Computed values

RhMnHf2 [P4/mmm, No. 123]
functional: HSE12
remark: doubtful
⟨vF⟩: 7.529 10⁵ m/s

γ-zirconium monohydride, (001) plane strained biaxially by +1.6%
functional: rSCAN
remark: doubtful
⟨vF⟩: 3.426 10⁵ m/s